Simulation summary

According to HSE06 on r2SCAN geometries, an In atom (neighbours O at 2.06, 2.13, 2.14, 2.14 and 2.31 Å; nearest metal Zn at 2.96 Å; 2.16 Å from the defect) at an O vacancy (charge +1; the missing O was bonded to 3 In; nearest metals In at 2.1 Å, In at 2.2 Å, In at 2.3 Å, Zn at 2.9 Å and Ga at 3.4 Å) in melt-quenched amorphous InGaZnO4 (quench rate 3 K/ps) (remark: a learned potential made the glass; this form is never the stable one in HSE06) has a site-projected s spin magnetisation (PAW sphere) of 0.027 electrons, an α minus β p-electron population in the atom's PAW sphere of 0.023 electrons and an on-site d spin population (PAW sphere) of 0.010 electrons.